Computed values

- wurtzite AlN [P63mc], Hf on Al's site next to Mg on Al's site, charge +1, spin 1/2, about Cs symmetry, nucleus: N with 4 Al at 1.89 to 1.90 Å, 2.89 Å from the atom with the most spin, mean of 2 alike: DFT-HSE06 principal ¹⁴N hyperfine value (smallest in size) -0.76 MHz, principal ¹⁴N hyperfine value (middle in size) -0.79 MHz, principal ¹⁴N hyperfine value (largest in size) 9.22 MHz, core-polarization part of the isotropic ¹⁴N hyperfine coupling -3.21 MHz
- h-BN, Be at the B position adjacent to Be at the B position, at the measured lattice, charge 0, spin 1, about C1 symmetry, nucleus: N with 1 B at 1.42 Å and 2 Be at 1.59 to 1.60 Å, with the most spin: DFT-HSE06 principal ¹⁴N hyperfine value (smallest in size) -7.21 MHz, principal ¹⁴N hyperfine value (middle in size) -7.80 MHz, principal ¹⁴N hyperfine value (largest in size) 45.2 MHz, core-polarization part of the isotropic ¹⁴N hyperfine coupling -17.6 MHz
- GaN, Mn at the Ga position adjacent to interstitial F, charge +1, spin 1, about Cs symmetry, nucleus: N with 1 Mn at 1.91 Å and 3 Ga at 1.94 to 2.06 Å, 1.91 Å from the atom with the most spin: DFT-HSE06 (remark: may be spin-contaminated) principal ¹⁴N hyperfine value (smallest in size) 0.42 MHz, principal ¹⁴N hyperfine value (middle in size) 1.43 MHz, principal ¹⁴N hyperfine value (largest in size) -15.1 MHz, core-polarization part of the isotropic ¹⁴N hyperfine coupling 6.08 MHz